With r2SCAN meta-GGA, we obtain for niobium subnitride (Nb₂N) (space group Pnnm, No. 58) a net moment of 0.00 μB/atom.